1. C$_{13}$H$_{9}$BrOS in P2$_{1}$: HSE06 calculated E$_{g}$ 2.9 eV
2. AgSn$_{2}$GeTe$_{4}$ in P2/m: r²SCAN+rVV10 λ at the reflectance dip 580 nm, reflectance at the dip minimum 60 %
3. Li2Tl2US4 in C2/m: HSE06 calculated lowest direct bandgap 2.50 eV
4. NpTeO6 in R-3: r²SCAN shifted to the HSE06 gap energy at which direct absorption first reaches 1 per micrometre 3.50 eV, calculated absorption edge offset above E$_{g}$ 0.78 eV, energy at which direct absorption first reaches 10 per micrometre 3.96 eV, absorption coefficient at 589 nm from direct transitions 0.00 per μm, η$_{max}$ of an ideal 0.5 μm thick solar cell (direct transitions only) 1.1 %